First-principles data

crystal & symmetry & case & method & average isomer shift relative to Ru metal [mm/s] \\
\hline
TaV$_5$Ru$_6$ & Cmmm, no. 65 & 99Ru Mössbauer spectrum & DFT-r2SCAN & 0.04 \\
FeRu$_5$Ga$_6$ & Immm, no. 71 & 99Ru Mössbauer spectrum & DFT-r2SCAN & -0.61 \\
NiRu4P3 & P63mc & 99Ru Mössbauer spectrum & DFT-r2SCAN & -0.48 \\
HfTi5Ru4 & P4/mmm & 99Ru Mössbauer spectrum & DFT-r2SCAN & 0.03 \\